Calculated properties

1. Ti + Zr system (two neutral atoms in free space), most stable electronic state found within the spin-unrestricted approach: scalar-relativistic r2SCAN difference between the numbers of majority- and minority-spin electrons at 0.6 Å 0.00, difference between the numbers of majority- and minority-spin electrons at 0.7 Å 0.00, difference between the numbers of majority- and minority-spin electrons at 0.8 Å 0.00, difference between the numbers of majority- and minority-spin electrons at 0.9 Å 0.00, difference between the numbers of majority- and minority-spin electrons at 1 Å 2, difference between the numbers of majority- and minority-spin electrons at 1.1 Å 2